| Crystal | Space group | Method | Heat of formation [eV/atom] |
|---|---|---|---|
| cubic Ba<sub>4</sub>In<sub>6</sub>Bi<sub>7</sub> | Im-3m | r²SCAN+rVV10 | -0.56 |
| orthorhombic TiTa<sub>5</sub>Mo<sub>6</sub> | Immm | r2SCAN | -0.16 |